Q: What does HSE give for CaTiN2 in Pmmn?
A: The computed electronic band gap is 1.84 eV.

Task: estimate the HSE result for KUWO$_{6}$ in #74.
Answer: computed electronic band gap 2.53 eV

Task: estimate the r²SCAN result for Sc4NiCu in F-43m.
Answer: computed electronic band gap 0.00 eV

Task: estimate the r2SCAN+U+rVV10 result for AgCrCl$_{6}$ in #12.
Answer: computed electronic band gap 0.00 eV

Q: What does HSE give for C$_{2}$H$_{8}$N$_{2}$O$_{7}$V$_{2}$Zn$_{2}$ in #4?
A: The computed electronic band gap is 4.68 eV.

Task: estimate the r²SCAN result for V$_{3}$Rh$_{2}$Ir in #46.
Answer: computed electronic band gap 0.00 eV

Task: estimate the HSE result for Tl$_{4}$CrBr$_{7}$ in #12.
Answer: computed electronic band gap 0.15 eV

Task: estimate the r2SCAN+rVV10 result for RbLiLa$_{2}$Se$_{4}$ in #63.
Answer: computed electronic band gap 2.01 eV

Task: estimate the HSE result for NaB$_{12}$CP in #46.
Answer: computed electronic band gap 3.40 eV

Q: What does HSE give for Cs$_{3}$In$_{2}$Cl$_{9}$ in #167?
A: The computed electronic band gap is 4.94 eV.

Task: estimate the r²SCAN result for SrRbH2F in P4/mmm.
Answer: computed electronic band gap 3.14 eV

Q: What does r²SCAN give for Sr2Zn6Sn3 in P-62m?
A: The computed electronic band gap is 0.00 eV.

Task: estimate the HSE result for IrAgRb2Cl6 in Fm-3m.
Answer: computed electronic band gap 2.20 eV

Q: What does r²SCAN give for Ca$_{2}$PdGa$_{3}$ in #69?
A: The computed electronic band gap is 0.00 eV.

Task: estimate the HSE result for C$_{4}$H$_{9}$ClO$_{2}$S in #14.
Answer: computed electronic band gap 6.09 eV

Q: What does HSE give for Ca$_{2}$RuO$_{4}$ in #139?
A: The computed electronic band gap is 0.00 eV.

Task: estimate the r2SCAN+U+rVV10 result for K3HgMn2Cl9 in P-3m1.
Answer: computed electronic band gap 2.07 eV

Q: What does HSE give for SnSiP$_{3}$ in #62?
A: The computed electronic band gap is 0.00 eV.

Task: estimate the HSE result for CsAuSiS3 in C2/m.
Answer: computed electronic band gap 2.85 eV

Q: What does r2SCAN+rVV10 give for (NH$_{4}$)$_{2}$SnF$_{6}$ in #164?
A: The computed electronic band gap is 6.32 eV.

Q: What does HSE give for Ba$_{2}$PuO$_{5}$ in #15?
A: The computed electronic band gap is 2.70 eV.

Task: estimate the HSE result for Fe2Te3Se in Pm.
Answer: computed electronic band gap 0.00 eV

Task: estimate the HSE result for Tl$_{2}$CaCdF$_{6}$ in #123.
Answer: computed electronic band gap 5.47 eV

Task: estimate the r²SCAN result for Sm$_{3}$SbO$_{3}$ in #12 (remark: 4f levels left out).
Answer: computed electronic band gap 0.77 eV

Task: estimate the r2SCAN+rVV10 result for C$_{14}$H$_{10}$ClN$_{3}$S in #2.
Answer: computed electronic band gap 3.27 eV

Task: estimate the HSE result for C$_{8}$H$_{20}$Cl$_{4}$N$_{2}$Pb in #14.
Answer: computed electronic band gap 3.89 eV

Q: What does r²SCAN give for Na$_{2}$Sr$_{3}$PbO$_{6}$ in #12?
A: The computed electronic band gap is 2.04 eV.

Task: estimate the HSE result for K$_{2}$CdSi in #63.
Answer: computed electronic band gap 0.42 eV

Task: estimate the HSE result for C7H4BrNO3 in P21/c.
Answer: computed electronic band gap 3.48 eV

Q: What does r²SCAN give for ZrPdCuAl in #186?
A: The computed electronic band gap is 0.00 eV.

Q: What does HSE give for Na$_{3}$Sr$_{3}$SbAs$_{2}$ in #189?
A: The computed electronic band gap is 1.45 eV.

Task: estimate the HSE result for BaAg2VS4 in I222.
Answer: computed electronic band gap 0.42 eV